Computed values

AlN(0001) with 0.75 ML NH2 + 0.25 ML NH3 on the surface Al atoms, reaction Mo(CO)6 → Mo(CO)5* + CO, in-plane cell area 1.00 nm², pressure of the gas 10 Pa | transition-state theory on rev-vdW-DF2//r2SCAN+rVV10 (remark: not checked against measurements; the polar slab has an unscreened field) | −k_B d ln k_des/d(1/T) of the gaseous product at 250 °C: 0.09 eV | log10 k in s⁻¹ for the product desorption step at 250 °C: 12.9
the gas-phase dissociative ionization e⁻ + ZrF4(NH3) → ZrF3(NH3)⁺ + F + 2 e⁻ | ωB97M-V//ωB97X-D3(BJ) (remark: not checked against measurements) | thermochemical threshold E_th(0 K): 12.74 eV
the gas-phase reaction AlBr2I → AlBrI + Br | PBE0-D3(BJ) (remark: not checked against measurements) | reaction enthalpy Δ_rH at T = 298 K: 391.7 kJ mol⁻¹ | reaction entropy at 298 K and 1 bar: 139 J/(mol K)
Os2Al3 in I4/mmm | r2SCAN + spin-orbit coupling + Boltzmann transport (remark: the same calculation in r2SCAN missed its lab check) | electron-phonon resistivity at 673 K along [100]: 38.9 uOhm cm | ρ_c(673 K), phonon-limited: 159 uOhm cm | phonon-limited electrical resistivity at 673 K, averaged over directions: 52.1 uOhm cm